Calculated properties

PBEsol + non-self-consistent spin-orbit coupling on rescaled r2SCAN geometries run on Mo (space group Im-3m), freestanding 1.27-nm-diameter nanowire oriented along the [110] direction, 36 atoms per unit cell, T = 300 K, transport along the wire axis (remark: not checked against measurements; the k-mesh may miscount a channel) finished: ballistic conductance at E − E_F = -0.2 eV = 7.06 G₀, ballistic conductance at E − E_F = -0.1 eV = 8.96 G₀, ballistic conductance at E − E_F = +0.1 eV = 12.1 G₀, ballistic conductance at E − E_F = +0.2 eV = 8.24 G₀
RPBE on rescaled r2SCAN geometries run on RuAl (space group Pm-3m), freestanding 0.49-nm-diameter nanowire oriented along the [110] direction, 6 atoms per unit cell, composition Al3Ru3, T = 300 K, transport along the wire axis (remark: not checked against measurements; partly reconstructed from the ideal cut; functionals differ widely on its moments; its moments gain little, and may vanish with more k-points; another spin state competes) finished: ballistic conductance G_b = 1.15 G₀, conductance per unit cross-section in the ballistic limit = 0.461 ×10¹⁵ S/m², area-normalized ballistic conductance relative to bulk = 0.348, conductivity relative to bulk at the same constant relaxation time = 0.203, percentage of ballistic conductance carried by majority-spin electrons = 55 %
RPBE on rescaled r2SCAN geometries run on WC (space group P-6m2), freestanding 0.46-nm-diameter nanowire oriented along the [10-10] direction, 8 atoms per unit cell, composition W4C4, T = 300 K, transport along the wire axis (remark: not checked against measurements; partly reconstructed from the ideal cut) finished: ballistic conductance at E − E_F = -0.2 eV = 0.606 G₀, ballistic conductance at E − E_F = -0.1 eV = 0.0175 G₀, ballistic conductance at E − E_F = +0.1 eV = 0.0234 G₀, ballistic conductance at E − E_F = +0.2 eV = 0.534 G₀
RPBE on rescaled r2SCAN geometries run on Ag (space group Fm-3m), freestanding 2.04-nm-diameter nanowire oriented along the [110] direction, 55 atoms per unit cell, T = 300 K, transport along the wire axis (remark: not checked against measurements; the k-mesh may miscount a channel) finished: ballistic conductance G_b = 38.1 G₀, conductance per unit cross-section in the ballistic limit = 0.856 ×10¹⁵ S/m², area-normalized ballistic conductance relative to bulk = 0.988, conductivity relative to bulk at the same constant relaxation time = 0.916
PBEsol on rescaled r2SCAN geometries run on IrAl (space group Pm-3m), freestanding 0.57-nm-diameter nanowire oriented along the [111] direction, 10 atoms per unit cell, composition Al5Ir5, T = 300 K, transport along the wire axis (remark: not checked against measurements; gapped, so only thermal carriers conduct and the value is very unsure) finished: ballistic conductance G_b = 0.888 G₀, conductance per unit cross-section in the ballistic limit = 0.266 ×10¹⁵ S/m², area-normalized ballistic conductance relative to bulk = 0.820, conductivity relative to bulk at the same constant relaxation time = 0.195
PBEsol + non-self-consistent spin-orbit coupling on rescaled r2SCAN geometries run on RhAl (space group Pm-3m), free-standing 0.58 nm diameter [100] nanowire, 6 atoms per repeat, as Al3Rh3, 300 K, current along the wire (remark: not checked against measurements) finished: ballistic conductance G_b = 3.30 G₀, conductance per unit cross-section in the ballistic limit = 0.966 ×10¹⁵ S/m², area-normalized ballistic conductance relative to bulk = 2.02, conductivity relative to bulk at the same constant relaxation time = 1.42
DFT-PBEsol run on Co (space group P63/mmc), freestanding 0.56-nm-diameter nanowire oriented along the [10-10] direction, 10 atoms per unit cell, T = 300 K, transport along the wire axis (remark: not checked against measurements; a lower magnetic state may have been missed) finished: ballistic conductance G_b = 3.81 G₀, conductance per unit cross-section in the ballistic limit = 1.21 ×10¹⁵ S/m², area-normalized ballistic conductance relative to bulk = 1.12, conductivity relative to bulk at the same constant relaxation time = 1.28, percentage of ballistic conductance carried by majority-spin electrons = 54 %
DFT-r2SCAN run on MoSi2 (space group I4/mmm), free-standing 1.02 nm diameter [001] nanowire, 48 atoms per repeat, as Mo16Si32, 300 K, current along the wire (remark: not checked against measurements; the k-mesh may miscount a channel) finished: ballistic conductance G_b = 5.04 G₀, conductance per unit cross-section in the ballistic limit = 0.476 ×10¹⁵ S/m², area-normalized ballistic conductance relative to bulk = 3.97, conductivity relative to bulk at the same constant relaxation time = 2.75